Simulation summary

Formula, Space group, System, Theory, Remark, Result
InSi₅, No. 123, -, DFT (r2SCAN), -, V/N 16.9 A^3/atom
MgAlB₄, No. 191, superlattice with 1/1 periodicity, DFT-PBEsol, doubtful, ρ_ph(300 K) in the ab plane 3.317 μΩ·cm; c-axis ρ_e-ph at 300 K 4.841 μΩ·cm; EPC constant λ 0.250